monoclinic MgPb2I6 (C2/m), two-dimensional (2D) nanosheet, 2 ML
functional: vdW-DF-C09
electron affinity χ: 3.6 eV

rhombohedral FeCu2Al4 (0001) surface (R-3m), slab thickness = 19.7 Å
functional: PBEsol+DMFT
maximum long-time d-shell magnetic moment in the paramagnetic phase: 0.619 μ_B
largest instantaneous d-shell magnetic moment: 1.696 μ_B
quasi-particle mass in units of the bare band mass: 1.526